Simulation summary

According to r2SCAN, RbUAuTe3 [Cmcm] has a computed E_gap of 0.0 eV.
According to PBEsol, Zr2BiO2 (101) [I4/mmm] (thickness t = 7.1 Å) has a computed E_gap of 0.0 eV.
At the DD-r2SCANH level, Pb4AtI7 [Cm] shows a computed E_gap of 3.3 eV.
According to HISS, CsK2HSe2O8 [Cm] (remark: doubtful: the cells may differ in a second way, such as a distortion that only some of them made, so their differences needn't come from the stated change) has a computed E_gap of 6.8 eV.